Simulation summary

| compound | space group | case | functional | remark | surface energy σ [J/m^2] |
|---|---|---|---|---|---|
| Ta2WC3 | P63mc | (10-10) surface | GGA-PBEsol | - | 3.02 |
| CrB-type BTa | - | (131) surface plane | r²SCAN | - | 3.62 |
| orthorhombic O₁₂W₃Y₂ | Pbcn, orthorhombic | (100) surface plane | r²SCAN | - | 0.40 |
| CaHf2ZrN4 | P2/m | (111) surface | r²SCAN | - | 1.40 |
| NaBa3Ge4 | Pmmn | (001) surface | r²SCAN | - | 0.27 |
| Cs2Mg2CdS4 | Ibam | (001) surface | r2SCAN+rVV10 | - | 0.36 |
| BaO | P63/mmc | (10-11) surface | r²SCAN | - | 0.66 |
| BeRb₂Se₂ | Ibam, orthorhombic | (110) surface plane | r2SCAN+rVV10 | - | 0.29 |
| N₂TaTi | P4/mmm, tetragonal | (110) surface plane | r²SCAN | - | 1.34 |
| Ti3S4 | P-3m1 | (0001) surface | r2SCAN+rVV10 | - | 0.21 |
| Cl₄GeH₁₂S₁₂Zn₇ | C2, monoclinic | (101̄) surface plane | r²SCAN | - | 0.29 |
| C12As4N12BrF31 | P1 | (-112) surface | r2SCAN+rVV10 | - | 0.13 |
| O₃TiV | R3c, rhombohedral | (011̄2) surface plane | r2SCAN+U | may be polar | 1.45 |
| SnO2 | Pbcn | (110) surface | r2SCAN+rVV10 | - | 1.64 |
| BNaO₃Sr | P2₁/c, monoclinic | (100) surface plane | r²SCAN | - | 0.72 |
| Ba₃OSi | Pnma, orthorhombic | (120) surface plane | r2SCAN+rVV10 | perhaps lowered by a distortion | 0.67 |